LAK on r2SCAN geometries gives arsenic-doped 4H-SiC (P6_3mc) with [As_Si] = 7.6×10²⁰ cm⁻³ (1.56% of that sublattice) (ordered neutral k-site dopants, 4 C neighbors, undoped-host lattice (r2SCAN), site sym. 3m, w/o SOC) (remark: the same calculation in HSE06 missed its lab check; another form is close in energy, and other methods may prefer it) an optical effective mass of the undoped host in the rigid-band approximation at the same electron concentration of 0.433 m₀ and an unscreened plasma frequency ħω_p (rigid-band model of the undoped host, same electron density) of 1.55 eV.
r²SCAN gives interstitial H (charge 0; as H on metal; nearest metals Zn at 1.8 Å, Zn at 1.9 Å, Zn at 2.8 Å, Zn at 3.1 Å and Ga at 3.3 Å) in amorphous gallium-zinc oxide (2:1 Ga:Zn) (remark: not checked against measurements; a learned potential made the glass; this form is never the stable one in HSE06) a standard deviation of the complete electron paramagnetic resonance line shape from hyperfine coupling to indium, gallium and hydrogen nuclei of 16.9 mT, a root-mean-square width of the entire electron spin resonance spectrum arising from indium, gallium and hydrogen hyperfine interactions (neglecting the nucleus that broadens it most) of 0.8 mT and a PR_spin (fraction of cell, ≈170 atoms) of 0.030.
ωB97M-V//ωB97X-D3(BJ) gives the gas-phase insertion pathway from CrO2Cl2 + SiH2 to CrO2(SiH2Cl)Cl (remark: this method missed its lab check on transition metals' reaction enthalpies; a species has a lower, rearranged form) a H(products) − H(reactants) at 298 K of -290.0 kJ/mol, a Gibbs free energy of reaction at 100 °C and 1 bar of -238.7 kJ/mol, a Gibbs free energy of reaction at 200 °C and 1 bar of -223.9 kJ/mol, a Gibbs free energy of reaction at 300 °C and 1 bar of -209.2 kJ/mol and a Gibbs free energy of reaction at 400 °C and 1 bar of -194.5 kJ/mol.
RPBE//rev-vdW-DF2 predicts that AlH(CH3)2 adsorbed on Al/Ir-terminated IrAl(110) (remark: the same calculation in rev-vdW-DF2 missed its lab check on binding energies; a bond is so stretched that an adsorbate may be little more than its pieces) has a harmonic ΔG_ads at 200 °C, 10 Pa of -0.85 eV, a harmonic ΔG_ads at 300 °C, 10 Pa of -0.59 eV and a harmonic ΔG_ads at 400 °C, 10 Pa of -0.34 eV.
r2SCAN on r2SCAN+rVV10 geometries gives a Wulff-shaped particle of α-PbO2-type (Pbcn) TiO2 (bare, from bulk and surface energies alone) (remark: the same calculation in r2SCAN+rVV10 missed its lab check; probably wrong, as the bulk phases come out in the wrong order) an equivalent sphere diameter above which it is more stable than the rutile (P42/mnm) phase (at that phase's density) of 32 nm.
r2SCAN+rVV10//rev-vdW-DF2 predicts that the reaction AlCl3* → AlCl2* + Cl* on Al/Ni-terminated NiAl(110) precovered with 7.5 Cl per nm² (A = 0.94 nm²) (remark: the same calculation in rev-vdW-DF2 missed its lab check on clean surfaces' barriers; the layer rearranges into a higher form than its reference, and a lower one may exist; an adsorbed state may be short-lived; the barrier may be too high, as the path starts above the reactants' lowest state; the saddle has no imaginary mode on a rigid slab) has an activation energy (E_a) relative to the adsorbed reactant state of 0.84 eV.
r2SCAN+rVV10 predicts that clean beta-phase Mo2N(001) substrate after WF6 adsorption (intact molecule, surface coverage 0.69 nm^-2) (remark: this method missed its lab check; the surface is metastable, as it has a lower form) has an adsorption energy (negative if bound) of -3.41 eV.
LAK ΔSCF on r2SCAN geometries predicts that a Zn atom (with a share of the trapped electrons; neighbours O at 1.96, 2.01 and 2.06 Å; nearest metal Zn at 2.48 Å; 3.6 Å from the defect) at interstitial H (charge -1; as a hydroxyl; nearest metals Zn at 2.4 Å, Zn at 2.5 Å, In at 2.6 Å, Zn at 2.7 Å and In at 2.9 Å) in amorphous In-Zn oxide (In:Zn = 1:5) (remark: not checked against measurements; a learned potential made the glass; it may ionize in a larger cell; metals trap two of the electrons, and in HSE06 such forms are almost never as stable as charge +1; without the cell's charged background, about 0.2 eV higher per unit of positive charge) has a XPS chemical shift ΔE_b of the Zn 2p level relative to its mean in the defect-free film of -0.30 eV.